DFT-PBEsol run on Sr4Mg3Ag (P4/mmm) finished: calculated electronic band gap = 0.00 eV
DFT-PBEsol run on Sc2SbBi (Pbcm), (100) surface, 8.3 Å film finished: N(E) within ~0.2 eV of EF = 0.252 states/eV per atom
DFT-PBEsol run on Sc8Ni6InSn (P2/m) finished: ΔEf = -0.49 eV/atom
DFT-PBEsol run on PtTe5(100) (P2/m), 15.3 Å film finished: specific surface energy = 0.31 J/m^2
PET-MAD-S 1.6 (machine-learned potential) run on Rh6Al6SiGe2 (R-3) finished: Hill shear modulus = 71.99 GPa, VRH Young's modulus = 188.4 GPa, frequency of the highest optical mode at Γ in the computed cell = 365.8 cm⁻¹, mixing energy relative to Rh2Al2Si and Rh2Al2Ge in the P-3m1 structure = 1.270 meV atom⁻¹, νH = 0.308, longitudinal sound speed in the polycrystalline material = 6.097 km/s
hybrid DFT (HSE06) run on InAlPAs (Cm) finished: minimum distance between any two atoms = 2.377 Å
r²SCAN+SOC run on Ga6NAs4Sb (Cm), neutral As vacancy (site 4 of 4), 36-atom cell finished: N(E) within ~0.4 eV of EF = 0.126 states/eV per atom
r²SCAN+D3(BJ)-ATM run on Ti2TaGe2(100) (P4/mbm), 6.8 Å film finished: N(E) within ~0.2 eV of EF = 0.851 states/eV per atom
hybrid DFT (HSE06) run on Ba2CdZnO2S2 (P3m1), neutral O vacancy (next to 1 Cd), 32-atom cell finished: calculated largest energy gap near the Fermi level = 1.628 eV, calculated energy gap between occupied and unoccupied states = 1.628 eV
hybrid DFT (HSE06) run on Sr3MgP (Pm-3m), neutral Sr vacancy, 40-atom cell finished: N(E) within ~0.4 eV of EF = 0.685 states/eV per atom
DFT-PBEsol run on Cs2K2CdP2 (R-3m), (11-20) surface, 14.4 Å film finished: conduction band minimum below the vacuum level = 2.12 eV
hybrid DFT (HSE06) run on BaTa2O6 (barium metatantalate) (P-31m), (11-20) face, 10.7 Å film finished: calculated minimum direct band gap = 5.692 eV; vs measured: bulk BaTa2O6 (tetragonal, P4/mbm): band gap 3.8 eV
DFT-PBEsol run on Fe5Ir4 (I4/mmm) finished: N(E) within ~0.2 eV of EF = 1.361 states/eV per atom, degree of spin polarisation around EF = 4.61 %, max. atomic spin moment ms = 1.946 μ_B
r²SCAN+D3(BJ) run on CuAg3Br2Cl6 (Cm) (remark: doubtful: the cells may be in different spin or electronic states, so their differences needn't come from the stated change) finished: mixing energy relative to Ag2BrCl3 and Cu2BrCl3 in the Pm structure = 10.69 meV atom⁻¹
DFT (r2SCAN) run on Mg5Ta4 (I4/mmm) finished: average volume per atom = 19.7 Å³ per atom
DFT (r2SCAN) run on Pt3Se4Te2, neutral Pt vacancy (next to 3 Se and 3 Te) in a sheet, 27-atom cell finished: distance between the outermost atomic planes = 3.126 Å, average outward breathing displacement of the defect's nearest neighbours = -0.226 Å, greatest distance moved by any host atom = 2.159 Å
MACE-MPA-0 (machine-learned potential) run on InAlP2 (Pm), Pb substituting for In (site 3 of 3), 1 in 6 finished: substitutional energy = 1.40 eV
hybrid DFT (HSE06) run on Ca2Ti2SnO8(110) (C2/m), 10.5 Å film finished: mean distance to the closest neighbouring atom = 1.943 Å, slab thickness between the outermost nuclei = 9.340 Å, minimum distance between any two atoms = 1.698 Å
hybrid DFT (HSE06) run on InAlAsSb (R3m), (11-20) surface, 10.8 Å film finished: calculated minimum direct band gap = 1.463 eV
hybrid DFT (HSE06) run on Nb6CP2 (C2/m), V substituting for Nb (14-fold site), 1 in 18 finished: N(E) within ~0.4 eV of EF = 0.360 states/eV per atom
DFT (r2SCAN) run on BaIrGe3 (I4mm), Ga substituting for Ge (4-fold site), 1 in 15 finished: substitutional energy = 0.12 eV
DFT-PBEsol run on MgRh2Al (P4/mmm), (110) surface, 10.6 Å film finished: workfunction = 4.49 eV
N12 run on La3W2N6 (I4/mmm) (remark: doubtful: it includes the strain energy of another functional's geometry) finished: ΔEf = -1.03 eV/atom
DFT (LDA) run on YMn2B2(100) (I4/mmm), 3.4 Å film finished: N(E) within ~0.2 eV of EF = 0.991 states/eV per atom, degree of spin polarisation around EF = -46.58 %, max. atomic spin moment ms = 2.716 μ_B
MS-B86bl run on SnGe6Se2S3Te2 (Imm2) (remark: doubtful: it includes the strain energy of another functional's geometry) finished: ΔEf = -0.08 eV/atom
hybrid DFT (HSE06) run on Zn4SnSiGe2P8 (Cm) (remark: doubtful: it includes the strain energy of another functional's geometry) finished: ΔEf = -0.18 eV/atom
DFT (r2SCAN) run on 3R-silver indium oxide, Y incorporated on the Ag sublattice, 1 in 16 finished: avg. dopant–NN distance (2 neighbors) = 2.202 Å, relative change in volume per atom = 0.187 %
SevenNet-0 (machine-learned potential) run on Nb5Fe4Si4 (I4/m), neutral Fe on the Nb site (12-fold site), 26-atom cell, from the pure elements finished: E_f = 1.48 eV
PBEsol+DMFT run on full-Heusler MnCo2Si, W incorporated on the Mn sublattice, 1 in 8 finished: largest paramagnetic-state d-shell local moment at long times = 3.329 μ_B, largest equal-time local magnetic moment of any d shell = 3.523 μ_B
DFT (r2SCAN) run on rock-salt zirconium carbide (Fm-3m), Pb incorporated on the Zr sublattice, 1 in 16 finished: substitutional energy = 7.77 eV
DFT (r2SCAN) run on NaLiCuF6 (P312) finished: magnetic moment per atom = 0.11 Bohr magnetons per atom
r²SCAN-L run on TaMo3Se8 (Pmm2) finished: N(E) within ~0.4 eV of EF = 0.314 states/eV per atom